First-principles data

| Crystal | Space group | Method | Modulus of elasticity in shear [GPa] | E [GPa] |
|---|---|---|---|---|
| Li2Sn2Se3 | C2/m | r2SCAN+rVV10 | 19 | 45 |
| β-lithium vanadyl phosphate | - | r2SCAN+U | 64 | 160 |
| Cu₆TiO₈ | No. 97 | r2SCAN+U | 40 | 111 |
| Zr₆PdBi₂ | No. 189 | r²SCAN | 59 | 150 |
| NaTmGeO₄ | No. 62 | r²SCAN | 54 | 137 |
| Tl₂InGaTe₄ | No. 121 | r2SCAN+rVV10 | 15.7 | 39.7 |
| KNd₂NbO₆ | No. 12 | r²SCAN | 53 | 136 |
| PrPdSn | No. 189 | r²SCAN | 44 | 114 |
| LuAlO₃ (LuAP) | No. 62 | r²SCAN | 128 | 323 |
| TlPb3Se4 | Pm-3m | r2SCAN+rVV10 | 22 | 59 |
| Ga₂Ti₂O₇ | No. 2 | r²SCAN | 93 | 244 |
| Zr₃Ni₄As₄ | No. 6 | GGA-PBEsol | 71 | 183 |